Computed values

| Crystal | System | Functional | Remark | Base-10 logarithm of the uptake rate on W(110) relative to SiO2 at 150 °C | Base-10 logarithm of the uptake rate on W(110) relative to SiO2 at 250 °C | Base-10 logarithm of the uptake rate on W(110) relative to SiO2 at 350 °C |
|---|---|---|---|---|---|---|
| bare W(110) as against amorphous SiO2 with 4.1 × 10¹⁴ OH/cm² | initial uptake of tetraisopropoxohafnium after the inhibitor acetylacetone (enol) (100 Pa; a full layer wherever it stays), precursor pressure of 10 Pa | transition-state theory on r2SCAN+rVV10 (no better than guessing on published processes) | this method missed its lab check on sticking probabilities; first steps on ideal surfaces, not a film's selectivity; one patch of a glass that a learned potential made; the slab has a lower form; this approach missed its lab check on selectivity; uptake on W(110) may be too high | -24.1 | -21.4 | -19.6 |